Calculated properties

Compound, Symmetry, Method, Result
monoclinic K₂PtTeSe, No. 12, hybrid DFT (HSE06), mean separation ⟨d⟩ between tellurium and its 2 closest neighbors 2.628 Å; mean separation ⟨d⟩ between selenium and its 2 closest neighbors 2.500 Å
CaIn2Te3S, C2, hybrid DFT (HSE06), mean separation ⟨d⟩ between tellurium and its 2 closest neighbors 2.801 Å; mean separation ⟨d⟩ between sulfur and its 2 closest neighbors 2.489 Å
triclinic Pd₂Sn₂Te₇Se, No. 1, DFT-PBEsol, mean separation ⟨d⟩ between tellurium and its 2 closest neighbors 2.751 Å
monoclinic Se₈Te₃O, No. 5, rev-vdW-DF2, mean separation ⟨d⟩ between tellurium and its 2 closest neighbors 2.652 Å; mean separation ⟨d⟩ between oxygen and its 2 closest neighbors 1.914 Å
triclinic ordered Ga₂Te₂.₅Se₀.₅, No. 1, hybrid DFT (HSE06), mean separation ⟨d⟩ between tellurium and its 2 closest neighbors 2.643 Å
Ge2SbTe3, P21/m, r²SCAN+rVV10, mean separation ⟨d⟩ between tellurium and its 2 closest neighbors 2.753 Å
monoclinic Cs₂ZnSnTe₂Se₂, No. 5, hybrid DFT (HSE06), mean separation ⟨d⟩ between tellurium and its 2 closest neighbors 2.743 Å; mean separation ⟨d⟩ between selenium and its 2 closest neighbors 2.559 Å